{"formula": "Ba4Sn3GeO12", "sg": "P1", "xc": "MACE-MPA-0 (machine-learned potential)", "remark": "doubtful: the cell and its end members may not have kept one structure", "mixing energy relative to BaGeO3 and BaSnO3 in the P212121 structure [meV atom⁻¹]": 9.135}